formula  system  functional  remark  adiabatic ionisation potential (AIP) [eV]
gaseous YF3  name: yttrium trifluoride  B2GP-PLYP-D3(BJ)//ωB97X-D3(BJ)  this method's mean absolute error is over its lab check's limit  12.53